oxygen vacancy (V_O) close to the interface of indium-terminated InP(001) with Al₂O₃, 0.7 Å into the amorphous Al2O3 from interface 2, the lower cation-terminated (001) face of InP against Al2O3, at a site bonded to 2 Al + 1 In by DFT-HSE06 (remark: one site in one model; shallow levels aren't counted; a lower structure may be missing) -> most stable defect charge state with the Fermi energy at the valence-band maximum of InP 2 e, equilibrium charge state with EF at the conduction band edge of InP 0.00 e